First-principles data

Task: estimate the hybrid DFT (HSE06) result for CdSiN2 (I-42d, no. 122) ((001) in-plane biaxial strain of -1.2%).
Answer: effective mass of electrons 0.34 m_e

Q: What does DFT (r2SCAN) give for Ir3Zn2 (R-3m)?
A: The crystallographic density D_x is 16.80 g/cm^3, the mean nearest-neighbour (NN) spacing is 2.650 Å, the lattice parameter along the a axis is 2.749 Å, the cell parameter along the c axis is 32.06 Å and the ⟨d⟩ from the Zn site to its 12 NNs is 2.700 Å.

Task: estimate the PET-OMat-S (machine-learned potential) result for V9Nb4 (R-3m, no. 166).
Answer: elastic stiffness c44 44.14 GPa, Poisson's ratio (Hill) 0.387, v_L (polycrystal) 5.604 km/s, polycrystalline transverse sound velocity 2.402 km/s and Debye temperature from elastic constants 326.2 K

Q: What does MS1 give for AgCu2Sn4 (R-3m)?
A: The calculated band gap is 0.00 eV.